DFT results

interstitial C at the metastable form of the coincidence interface of C54 TiSi2(001) with N-terminated wurtzite AlN(000-1) (a single solute atom per 0.79 nm², 4:9 in-plane cell ratio, misoriented by 0.1°, AlN strained 2.5%/1.9%, shortest axis taken as a and longest as c) was studied in DFT-PBEsol (remark: the same calculation in r2SCAN missed its lab check; an idealized interface, with no sites tried inside the AlN; the clean interface may be only metastable; the fracture surfaces are metastable; the conductor would break within itself first), where its Rice-Wang change in the work of separation per solute atom (negative if embrittling) (solute on the TiSi2 fracture surface) equals -0.38 eV.

SiHCl3 adsorbed on the Mo(110) surface was studied in rev-vdW-DF2 (remark: some starts fell apart, so it may be short-lived), where its zero-point energy change on adsorption equals 0 eV, its net Bader charge on the adsorbate equals -0.16 e, its work function change on adsorption (one adsorbate per 1.12 nm²) equals -1.02 eV and its highest harmonic wavenumber of the adsorbate equals 2205 cm-1.

the gas-phase dissociative electron attachment e⁻ + WCl5(OEt) → WCl5⁻ + OEt was studied in B2GP-PLYP-D3(BJ)//ωB97X-D3(BJ) (remark: not checked against measurements; a structure keeps a stray imaginary mode), where its thermochemical threshold energy at 0 K equals -0.14 eV.

The reaction Ge-S + H2O → Ge-OH + H-S of one molecule with one Ge-S bond in GeS2 glass (one site chosen for a low-lying TS, d(Ge–S) = 2.15 Å, ∠Ge–S–Ge = 105°, 3 S on the attacked Ge, 2 Ge on the leaving S) was studied in transition-state theory on r²SCAN+rVV10 (remark: not checked against measurements; a learned potential made the glass; the attacked bond doesn't fully break; no tunnelling or back reaction), where its log10 of the prefactor in s⁻¹ (including the zero-point term, 25 °C) equals 14.6, its log10 of the rate constant in s⁻¹ (once the molecule is beside the bond, 400 °C) equals 5.1, its log10 of the rate per bond in s⁻¹ (in equilibrium with the gas at 1 bar, 400 °C) equals 5.1, its log10 of the prefactor in s⁻¹ (including the zero-point term, 400 °C) equals 13.7, its log10 of the rate constant in s⁻¹ (once the molecule is beside the bond, 900 °C) equals 8.5 and its log10 of the rate per bond in s⁻¹ (in equilibrium with the gas at 1 bar, 900 °C) equals 6.5.